First-principles data

Within r²SCAN+rVV10, BiTe2Br4 in P-1, No. 2 is found to have an electron effective mass of 2.01 m_e.

CdSb2S3I2 in C2/m, No. 12 was studied in r²SCAN+rVV10, where its electron effective mass equals 0.44 m_e.

Cu9Ga13S24 in P-4, No. 81 was studied in r2SCAN, where its electron effective mass equals 0.47 m_e.

Within r²SCAN+rVV10, Tl2WO4 in P-3m1 is found to have an electron effective mass of 1.14 m_e.

Within r2SCAN, TlSr2SbO6 in R-3 is found to have an electron effective mass of 0.43 m_e.

NbMo2ReTe8 in Pmm2 was studied in r2SCAN, where its electron effective mass equals 1.74 m_e.

Within r2SCAN, 12R-PbI2 is found to have an electron effective mass of 0.39 m_e.

Within r2SCAN, TlSbI4 in P2_1, No. 4 is found to have an electron effective mass of 0.73 m_e.